First-principles data

r²SCAN on r²SCAN+rVV10 geometries run on hydroxylated h-La2O3(0001) with 10.0 OH nm⁻², C atom (in C5H7O2; bonded to H and 2 C) of reacted acetylacetone (enol) (split into C5H7O2 (on La) and H (on O)), adsorption density 0.83 nm⁻² (remark: one of several forms of this termination; the surface is metastable, as it has a lower form; other products may be lower; a little less sure, as it converged slowly) finished: Bader charge of C with the core hole (hole charge included) = -1.25 e, core-hole-induced increase in the adsorbate's Bader electron count (overestimates CT) = 0.12
r²SCAN on HSE06 geometries run on rutile GeO2 in P42/mnm, Si on Ge's site next to a vacancy of Ge, charge -2, spin 1, about C1 symmetry, nucleus: O with 1 Si at 1.80 Å and 1 Ge at 1.93 Å, 4.16 Å from the atom with the most spin (remark: the sign means little, as η is near 1) finished: ¹⁷O quadrupole coupling constant = -11.7 MHz
ωB97M-V/SMD//B3LYP-D4 run on first transition state in the aqueous cleavage of the Ge-O bond of Ge(OH)3-OSiH3 (a cluster model of SiGe's oxide) by oxalic acid, 3 further explicit waters, etchant at 1 mol/L, associative path; at this point: Ge-O forms finished: Wiberg bond order between the central Ge and the leaving O = 0.72, intrinsic atomic orbital partial charge on the central germanium atom = 1.78 e, leaving O atom charge (IAO) = -0.98 e, Ge-O WBO (bond being formed) = 0.15
DFT-PBEsol run on Mg at the coincidence interface of Ru(0001) with Si-terminated 3C-SiC(111), one solute atom per 0.76 nm², matched at 4:3 surface cells, rotated by 30°, SiC strained by 1.4% and 1.4% (remark: not checked against measurements; an idealized interface, with no sites tried inside the SiC) finished: energy change on moving the solute from a substitutional site in bulk Ru to the most stable segregation site = -1.16 eV